formula; space group; system; theory; result
Co2 Ge2 Ni1; R3m, no. 160; +1.6% uniaxial strain along [11-20]; r2SCAN; "mean density of states in a window of roughly ±0.2 eV centred on E_F 0.500 states/eV per atom; energy difference ΔE with respect to the unstrained lattice 1.521 meV atom⁻¹; stress along the uniaxial loading direction (positive for tension) 2.511 GPa"
Ruddlesden-Popper K3Zn2F7; -; -; optB88-vdW; calculated minimum direct band gap 5.459 eV